Simulation summary

Compound, Symmetry, System, Method, Calculated energy band gap [eV]
zircon-type yttrium arsenate, I4_1/amd, -, r2SCAN+D3, 4.9
cubic cesium hexabromostannate, -, using the r2SCAN-rVV10 relaxed structure, G0W0@r2SCAN, 3.6
zirconium tetrachloride, P2/c, -, SCAN, 4.0
yellow-phase cesium tin iodide, Pnma, -, PBE0, 3.4